We ran r2SCAN on NaScZrS4 in P21/m (element: S) and found that its S EFG Vzz is -1.22 10²¹ V/m², its EFG asymmetry parameter η at S is 0.80, its quadrupole coupling of ³³S is 2.04 MHz and its quadrupole resonance frequency of ³³S is 1.12 MHz.